DFT results

ZrMoCN (P3), Nb substituting for Zr (3-fold site), 1 in 9 by AM05 → electronic density of states near the Fermi level (within about 0.4 eV) 0.427 states/eV per atom
AuSrP (#187) by PBEsol+D3(BJ) → electronic density of states near the Fermi level (within about 0.4 eV) 0.251 states/eV per atom
ScMg₄Ca₃ (#123) by hybrid DFT (HSE06) → electronic density of states near the Fermi level (within about 0.4 eV) 0.690 states/eV per atom
Zn₄Pt₃La₂Mg (#115), point defect La(Zn)[0] (site 2 of 3), simulation box of 30 atoms by DFT-PBEsol → electronic density of states near the Fermi level (within about 0.4 eV) 0.543 states/eV per atom